First-principles data

strontium silver gallium fluoride SrAg$_2$GaF$_8$ (P2/m)
functional: r2SCAN
nearest neighbours (Ga–F): 1.90 Å
nearest neighbours (Ag–F): 2.24 Å
nearest neighbours (Sr–F): 2.43 Å

TiSbS$_2$ (R-3m)
functional: r2SCAN
volume: 21.0 Å³ per atom